crystal; symmetry; method; field gradient Vzz (Ni) [×10²¹ V/m²]; field gradient's asymmetry (Ni); quadrupole coupling size (Ni) [MHz]; highest NQR line (Ni) [MHz]; field gradient Vzz (Rh) [×10²¹ V/m²]; field gradient's asymmetry (Rh)
NiRhCu6; P4/mmm; r2SCAN meta-GGA; 0.75; 0.00; 2.96; 1.48; -2.13; 0.00